First-principles data

a regular Si-Si bond with added H near the interface of SiO2 on relaxed Si0.5Ge0.5(001) (0.7 Å into the Si0.5Ge0.5 from interface 2) was studied in HSE06 (remark: one site in one model; not checked against measurements), where its binding energy (positive if bound) relative to interstitial H 8.6 Å into the Si0.5Ge0.5 (Fermi level at the VBM of Si0.5Ge0.5) equals 0.55 eV and its binding energy (positive if bound) relative to interstitial H 8.6 Å into the Si0.5Ge0.5 (Fermi level at mid-gap of Si0.5Ge0.5) equals 0.36 eV.